Computed values

compound & space group & system & method & remark & result \\
\hline
BaSrZnLaTe$_{4}$ & P2/m, #10 & - & hybrid DFT (HSE06) & - & heat of formation -1.4 eV/atom \\
Y$_{4}$HfRh$_{5}$ & P4/mmm, #123 & +0.5% uniaxial strain along [001] & DFT-PBEsol & - & V/N 19 Å3/atom \\
Ag$_{2}$MoBr$_{6}$ & R-3, #148 & -0.5% uniaxial strain along [11-20] & r2SCAN+rVV10 & - & unit-cell edge length a 6.873 angstrom; lattice constant c 17.84 angstrom; calculated density 5.421 g/cc; average distance from each atom to its closest neighbor 2.621 angstrom; distance from silver to the closest atom in its first coordination shell 2.803 angstrom; longest Ag bond length in the first coordination shell 2.857 angstrom \\
Fe-langasite Sr$_{3}$Fe$_{3}$Si$_{2}$NbO$_{14}$ & - & spins parallel & HSE06+BSE & - & binding energy E$_{b}$ of the lowest-energy direct exciton 1.312 eV; lowest optically allowed excitonic transition energy 3.697 eV; refractive index at λ = 589 nm from the Bethe–Salpeter equation 1.959 \\
AuSbS$_{2}$ & Pnma, #62 & - & rev-vdW-DF2 & - & V/N 23 Å3/atom \\
Ga$_{2}$AlB$_{2}$P$_{5}$ & R3m, #160 & - & PET-OMAD-S (machine-learned potential) & - & G$_{Hill}$ 57.77 GPa; E$_{Hill}$ 145.7 GPa; stiffness matrix element C11 176.7 GPa; stiffness matrix element C12 59.35 GPa; stiffness matrix element C13 52.60 GPa; stiffness matrix element C33 236.3 GPa \\
InPO & C2/m, #12 & - & DFT (LDA) & - & calculated minimum direct energy gap 1.039 eV \\
Mg$_{3}$HgZn$_{4}$S$_{8}$ & P3m1, #156 & - & DFT (r2SCAN) & - & orientationally averaged effective hole mass (harmonic average) 0.613 m0 \\
Ta$_{2}$Sn$_{3}$S$_{10}$ & P-3m1, #164 & - & vdW-DF3-opt1 & - & density of states within about 0.4 eV of the Fermi energy 0.259 states/eV per atom \\
TiPtTe$_{4}$ & P2/m, #10 & at 1 GPa & r2SCAN+D3(BJ) & - & density of states within about 0.2 eV of the Fermi energy 0.516 states/eV per atom \\
PtMn & P4/mmm & +1.5% uniaxial strain along [100] & PBEsol+DMFT & - & largest local d moment surviving at long times in the paramagnet 3.792 μ_B; maximum short-time (τ = 0) d-shell moment 3.918 μ_B \\
SnPt$_{2}$S$_{3}$Se$_{3}$ & P3m1, #156 & -2.4% biaxial strain in the (0001) plane & HSE06+D3 & doubtful: two programs disagree under rVV10 & orientationally averaged effective hole mass (harmonic average) 0.574 m0 \\
Ca$_{2}$FeRu$_{3}$Si$_{2}$P$_{2}$ & Ima2, #46 & - & DFT-PBEsol & - & heat of formation -0.8 eV/atom \\
Sr$_{3}$Cd$_{2}$P$_{4}$ & C2/m, #12 & - & DFT (LDA) & - & lowest Γ-point phonon frequency excluding acoustic modes (imaginary reported as negative) 83.42 cm⁻¹ \\
BaYLiSe3 & Cmcm & - & MACE-MPA-0 (machine-learned potential) & - & lowest Γ-point phonon frequency excluding acoustic modes (imaginary reported as negative) 46.87 cm⁻¹ \\
BaPd$_{2}$In$_{5}$ & Immm, #71 & - & PET-OMat-S (machine-learned potential) & without LO-TO splitting & highest-frequency Γ mode without LO–TO splitting 212 cm⁻¹ \\